r2SCAN predicts that IrMoTaMn (space group F-43m) (remark: doubtful) has an elastic Debye temperature of 377.4 K.